{"formula": "bare Co(0001) slab", "case": "reaction Ru(EtCp)(NC4H4) → C11H12NRu* + H* (by C-H scission; Ru(EtCp)(NC4H4) = (ethylcyclopentadienyl)(pyrrolyl)ruthenium), 0.84 nm² cell, gas at 10 Pa", "xc": "transition-state theory on optB88-vdW//r2SCAN+rVV10", "remark": "r2SCAN+rVV10 missed its lab check on sticking probabilities; a higher saddle may lie on the way; assumes that the H is carried off; crowded by its periodic images; the adsorbed molecule has a nearly broken bond", "log10 of the net rate per site in s⁻¹, ignoring competing reactions (150 °C)": -1.2, "log10 of the net rate per site in s⁻¹, ignoring competing reactions (250 °C)": 1.5, "log10 of the net rate per site in s⁻¹, ignoring competing reactions (350 °C)": 3.3}
{"formula": "bare Cu(100) slab", "case": "reaction HfCl4 → HfCl3* + Cl* at a full inhibitor layer of butanethiol (bound by BuSH → C4H9S* + ½ H2; 5.9 per nm²), 1.01 nm² cell, gas at 10 Pa", "xc": "transition-state theory on rev-vdW-DF2//r2SCAN+rVV10", "remark": "not checked against measurements; an inhibitor lifts off the surface, over an unknown barrier; includes a rearrangement of the surface; the inhibitors move aside, over an unknown barrier; the product can fall back, so it assumes a further step that takes 1 s; with estimated vibrations", "log10 of the net rate per site in s⁻¹, ignoring competing reactions (150 °C)": -26.8, "log10 of the net rate per site in s⁻¹, ignoring competing reactions (250 °C)": -24.0, "log10 of the net rate per site in s⁻¹, ignoring competing reactions (350 °C)": -22.1}
{"formula": "hydroxylated monoclinic HfO2(-111), with 2.3 terminal OH and 2.3 bridging OH per nm²", "case": "reaction O-H* + Ru(tmm)(CO)3 → O-Ru(CO)3(tmm·H)* (Ru(tmm)(CO)3 = tricarbonyl(trimethylenemethane)ruthenium), 1.31 nm² cell, gas at 10 Pa", "xc": "transition-state theory on optB88-vdW//r2SCAN+rVV10", "remark": "r2SCAN+rVV10 missed its lab check on sticking probabilities; a lower path may exist; includes a surface proton's move; the adsorbed and transition states count from slightly different forms of the surface; the product can fall back, so it assumes a further step that takes 1 s; the reference surface relaxed to a lower form; the surface rearranged as it relaxed; with estimated vibrations", "log10 of the net rate per site in s⁻¹, ignoring competing reactions (150 °C)": -8.8, "log10 of the net rate per site in s⁻¹, ignoring competing reactions (250 °C)": -10.1, "log10 of the net rate per site in s⁻¹, ignoring competing reactions (350 °C)": -10.9, "log10 of the net rate per site in s⁻¹, ignoring competing reactions (450 °C)": -11.5}
{"formula": "bare (100) face of TiN", "case": "reaction [C2H6N]* + Mo(cht)(CO)3 → [C2H6N]Mo(cht)(CO)2* + CO (Mo(cht)(CO)3 = tricarbonyl(cycloheptatriene)molybdenum) at a full inhibitor layer of bis(dimethylamino)dimethylsilane (bound by SiMe2(NMe2)2 → SiC4H12N* + C2H6N*; 1.1 per nm²), less one molecule per cell,, 1.78 nm² cell, gas at 10 Pa", "xc": "transition-state theory on rev-vdW-DF2//r2SCAN+rVV10", "remark": "not checked against measurements; a spectator ligand has slipped on or left its metal; an unconfirmed saddle; other bonds change too; with estimated vibrations", "log10 of the net rate per site in s⁻¹, ignoring competing reactions (150 °C)": -18.7, "log10 of the net rate per site in s⁻¹, ignoring competing reactions (250 °C)": -13.3, "log10 of the net rate per site in s⁻¹, ignoring competing reactions (350 °C)": -11.6}
{"formula": "bare Ru(0001)", "case": "reaction [C4H9S]* + TiBr4 → Br* + [C4H9S]TiBr3 at a full inhibitor layer of butanethiol (bound by BuSH → C4H9S* + ½ H2; 5.7 per nm²), less one molecule per cell,, 1.57 nm² cell, gas at 10 Pa", "xc": "transition-state theory on r2SCAN+rVV10", "remark": "not checked against measurements; from a constrained structure, not a true saddle; the adsorbed precursor is ionized, so this holds only at about one per cell; the products lie above the transition state; the separated products may be too high; the top may be a constrained point on the way into the layer; with estimated vibrations", "log10 of the net rate per site in s⁻¹, ignoring competing reactions (250 °C)": -3.1, "log10 of the net rate per site in s⁻¹, ignoring competing reactions (400 °C)": -1.2, "log10 of the net rate per site in s⁻¹, ignoring competing reactions (550 °C)": 0.0}
{"formula": "bare W(110) slab", "case": "reaction [C5H14NSi]* + AlEt3 → Et* + [C5H14NSi]AlEt2* (AlEt3 = triethylaluminium) at a full inhibitor layer of (dimethylamino)trimethylsilane (bound by SiMe3(NMe2) → SiC5H14N* + ½ H2; 2.0 per nm²), 1.48 nm² cell, gas at 10 Pa", "xc": "transition-state theory on rev-vdW-DF2//r2SCAN+rVV10", "remark": "not checked against measurements; the product can fall back, so it assumes a further step that takes 1 s; with estimated vibrations", "log10 of the net rate per site in s⁻¹, ignoring competing reactions (150 °C)": -20.4}
{"formula": "amorphous TiO2 surface bearing 4.1 OH groups per nm²", "case": "reaction Ru(cymene)(chd) → Ru(cymene)* + chd (Ru(cymene)(chd) = (1,3-cyclohexadiene)(p-cymene)ruthenium), 1.46 nm² cell, gas at 10 Pa", "xc": "transition-state theory on optB88-vdW//r2SCAN+rVV10", "remark": "r2SCAN+rVV10 missed its lab check on sticking probabilities; a higher saddle may lie on the way; a lower path may exist; a spin crossing wasn't calculated; one patch of a glass that a learned potential made; the saddle covers only part of the step", "log10 of the net rate per site in s⁻¹, ignoring competing reactions (150 °C)": -7.9, "log10 of the net rate per site in s⁻¹, ignoring competing reactions (250 °C)": -4.0, "log10 of the net rate per site in s⁻¹, ignoring competing reactions (350 °C)": -3.3, "log10 of the net rate per site in s⁻¹, ignoring competing reactions (450 °C)": -2.9}
{"formula": "amorphous Al2O3 surface bearing 7.2 OH groups per nm²", "case": "reaction O-H* + WCl5 → O-WCl4* + HCl at a full inhibitor layer of acetylacetone (enol) (bound by Hacac + OH* → C5H7O2* + H2O; 3.6 per nm²), less one molecule per cell,, 1.11 nm² cell, gas at 10 Pa", "xc": "transition-state theory on rev-vdW-DF2//r2SCAN+rVV10", "remark": "not checked against measurements; a product has no bond to the surface, and might desorb; a surface atom is drawn up, over an unknown barrier; from a constrained structure, not a true saddle; one patch of a glass that a learned potential made; the slab has a lower form; the top may be a constrained point on the way into the layer; with estimated vibrations", "log10 of the net rate per site in s⁻¹, ignoring competing reactions (250 °C)": 2.5, "log10 of the net rate per site in s⁻¹, ignoring competing reactions (400 °C)": 1.7, "log10 of the net rate per site in s⁻¹, ignoring competing reactions (550 °C)": 1.3}
{"formula": "amorphous SiO2 surface bearing 4.1 OH groups per nm²", "case": "reaction O-H* + Ru(EtCp)2 → O-Ru(EtCp)* + EtCpH (Ru(EtCp)2 = bis(ethylcyclopentadienyl)ruthenium) at a full inhibitor layer of (tert-butyl)(dimethylamino)dimethylsilane (bound by SiMe2(tBu)(NMe2) + H* → SiC6H15* + C2H7N; 2.1 per nm²), less one molecule per cell,, 1.45 nm² cell, gas at 10 Pa", "xc": "transition-state theory on rev-vdW-DF2//r2SCAN+rVV10", "remark": "not checked against measurements; a higher saddle may lie on the way; an unconfirmed saddle; one patch of a glass that a learned potential made; the slab has a lower form; with estimated vibrations", "log10 of the net rate per site in s⁻¹, ignoring competing reactions (150 °C)": -23.4, "log10 of the net rate per site in s⁻¹, ignoring competing reactions (250 °C)": -19.5, "log10 of the net rate per site in s⁻¹, ignoring competing reactions (350 °C)": -16.9}
{"formula": "bare Mo(110) slab", "case": "reaction [C6H6N]* + Si(OH)(OtBu)3 → OH* + [C6H6N]Si(OtBu)3* (Si(OH)(OtBu)3 = tris(tert-butoxy)(hydroxy)silane) at a full inhibitor layer of aniline (bound by aniline → C6H6N* + ½ H2; 2.6 per nm²), 1.54 nm² cell, gas at 10 Pa", "xc": "transition-state theory on r2SCAN+rVV10", "remark": "not checked against measurements; the product can fall back, so it assumes a further step that takes 1 s; with estimated vibrations", "log10 of the net rate per site in s⁻¹, ignoring competing reactions (150 °C)": -21.3, "log10 of the net rate per site in s⁻¹, ignoring competing reactions (250 °C)": -18.1, "log10 of the net rate per site in s⁻¹, ignoring competing reactions (350 °C)": -17.4}
{"formula": "hydroxylated (0001) surface of hexagonal La2O3 with 10.0 OH groups per nm²", "case": "reaction [C4H9S]* + Hf(NMe2)4 → NMe2* + [C4H9S]Hf(NMe2)3 (Hf(NMe2)4 = tetrakis(dimethylamido)hafnium) at a full inhibitor layer of butanethiol (bound by BuSH + OH* → C4H9S* + H2O; 5.8 per nm²), less one molecule per cell,, 1.20 nm² cell, gas at 10 Pa", "xc": "transition-state theory on HSE06-D3(BJ)//r2SCAN+rVV10", "remark": "not checked against measurements; from a constrained structure, not a true saddle; other bonds change too; the final products' energy is unknown; the slab has a lower form; the surface has many forms, and lower ones may exist; with estimated vibrations", "log10 of the net rate per site in s⁻¹, ignoring competing reactions (150 °C)": -50.1, "log10 of the net rate per site in s⁻¹, ignoring competing reactions (250 °C)": -42.0, "log10 of the net rate per site in s⁻¹, ignoring competing reactions (350 °C)": -36.6}
{"formula": "monoclinic ZrO2(-111), hydroxylated (4.5 bridging OH per nm²)", "case": "reaction Si(nPr)(OMe)3 → Si(nPr)(OMe)2* + OMe* (with one of the surface's OH pulled off it and onto the Si; Si(nPr)(OMe)3 = trimethoxy(propyl)silane), 1.33 nm² cell, gas at 10 Pa", "xc": "transition-state theory on HSE06-D3(BJ)//r2SCAN+rVV10", "remark": "r2SCAN+rVV10 missed its lab check on sticking probabilities; a higher saddle may lie on the way; includes a rearrangement of the surface; the product can fall back, so it assumes a further step that takes 1 s; with estimated vibrations", "log10 of the net rate per site in s⁻¹, ignoring competing reactions (150 °C)": -4.3, "log10 of the net rate per site in s⁻¹, ignoring competing reactions (250 °C)": -3.5, "log10 of the net rate per site in s⁻¹, ignoring competing reactions (350 °C)": -3.3, "log10 of the net rate per site in s⁻¹, ignoring competing reactions (450 °C)": -5.3}
{"formula": "amorphous MoO3 with 4.1 OH/nm² (native-oxide model for Mo) after O-H* + MoOF4 → O-MoOF3* + HF", "case": "reaction MoOF3* + H2 → MoHOF2* + HF, 1.46 nm² cell, gas at 10 Pa", "xc": "transition-state theory on rev-vdW-DF2//r2SCAN+rVV10", "remark": "not checked against measurements; from a constrained structure, not a true saddle; one patch of a glass that a learned potential made; the precursor's own reaction is doubtful; with estimated vibrations", "log10 of the net rate per site in s⁻¹, ignoring competing reactions (150 °C)": -12.6, "log10 of the net rate per site in s⁻¹, ignoring competing reactions (250 °C)": -9.5, "log10 of the net rate per site in s⁻¹, ignoring competing reactions (350 °C)": -7.3, "log10 of the net rate per site in s⁻¹, ignoring competing reactions (450 °C)": -5.7}
{"formula": "NH2/NH-terminated amorphous Si3N4 (4.3 NH2/nm², 4.3 NH/nm²)", "case": "reaction [C2H3O2]* + MoCp2H2 → H* + [C2H3O2]MoH(C5H5)2 (MoCp2H2 = bis(cyclopentadienyl)dihydridomolybdenum) at a full inhibitor layer of acetic acid (bound by AcOH + NH2* → C2H3O2* + NH3; 4.3 per nm²), less one molecule per cell,, 1.16 nm² cell, gas at 10 Pa", "xc": "transition-state theory on optB88-vdW//r2SCAN+rVV10", "remark": "not checked against measurements; a higher saddle may lie on the way; an unconfirmed saddle; its edge-sharing tetrahedra may be unusually reactive; one patch of a glass that a learned potential made; the slab has a lower form; with estimated vibrations", "log10 of the net rate per site in s⁻¹, ignoring competing reactions (150 °C)": -26.1, "log10 of the net rate per site in s⁻¹, ignoring competing reactions (250 °C)": -21.4, "log10 of the net rate per site in s⁻¹, ignoring competing reactions (350 °C)": -18.2}
{"formula": "Si(100)-(2×1), with one H on each dimer atom, carrying the product of Mo(cht)(CO)3 → Mo(cht)(CO)2* + CO", "case": "reaction Mo(cht)(CO)2* + H2 → MoH(CO)2(cht·H)* (and then MoC9H10O2 leaves to the gas), 1.18 nm² cell, gas at 10 Pa", "xc": "transition-state theory on HSE06-D3(BJ)//r2SCAN+rVV10", "remark": "not checked against measurements; an upper limit; with estimated vibrations", "log10 of the net rate per site in s⁻¹, ignoring competing reactions (150 °C)": -11.1, "log10 of the net rate per site in s⁻¹, ignoring competing reactions (250 °C)": -8.3, "log10 of the net rate per site in s⁻¹, ignoring competing reactions (350 °C)": -6.3, "log10 of the net rate per site in s⁻¹, ignoring competing reactions (450 °C)": -4.9}
{"formula": "wurtzite CoO(0001) with 5.7 bridging OH per nm² (a model of cobalt's native oxide)", "case": "reaction C3H9OSi* + H* → C3H10OSi at a full inhibitor layer of (dimethylamino)trimethylsilane (bound by SiMe3(NMe2) + H* → SiC3H9* + C2H7N; 2.8 per nm²), 1.40 nm² cell", "xc": "transition-state theory on r2SCAN+rVV10", "remark": "this method missed its lab check on layers' densities and losses; the saddle may be that of another motion", "log10 of the net rate per site in s⁻¹, ignoring competing reactions (150 °C)": -11.1, "log10 of the net rate per site in s⁻¹, ignoring competing reactions (250 °C)": -5.5, "log10 of the net rate per site in s⁻¹, ignoring competing reactions (350 °C)": -1.6, "log10 of the net rate per site in s⁻¹, ignoring competing reactions (450 °C)": 1.1}